Simulation summary

Formula; Symmetry; System; Functional; Remark; Result
In2SbAs; P-4m2; -; DFT (PBEsol); -; volume 31.4 Å³/atom
LiO6RuY2; C2/m; -; SevenNet-l3i5 (machine-learned potential); without LO-TO splitting; highest zone-center phonon frequency 667 cm-1
Mg2Pb4Se5Te; P-3m1; -; r2SCAN meta-GGA; -; volume 27.4 Å³/atom
C20Cl14N4; P-1; external pressure of 3 GPa; r2SCAN+D3(BJ); -; "density 2.368 g/cm³; mean distance to the nearest neighbour 1.488 Å; mean distance from the Cl site to its first shell of neighbours 1.693 Å"
At3P; R-3; at the lattice parameters of AsAt3; vdW-DF2; -; "elastic constant C33 11.95 GPa; elastic constant C44 4.40 GPa; Poisson's ratio (Hill average) 0.273"
Ba2SrCaSe3S; C2/m; C2/m order with 50% unlike pairs; SevenNet-l3i5 (machine-learned potential); -; "shear modulus (Hill average) 20.11 GPa; Young's modulus (Hill average) 51.72 GPa; highest zone-centre vibration of the computed cell 180.7 cm⁻¹; energy relative to the Pm order 9.013 meV/atom; Poisson's ratio (Hill average) 0.286; longitudinal speed of sound in a polycrystal 3.936 km/s"
Mg2NiO3; Immm; -; r2SCAN meta-GGA; -; "lattice constant a 2.963 Å; lattice constant b 4.181 Å; lattice constant c 8.850 Å; density 4.703 g/cm³; mean distance to the nearest neighbour 2.086 Å"
Ta6W5Ru; Immm; -; DFT (PBEsol); -; volume 16.3 Å³/atom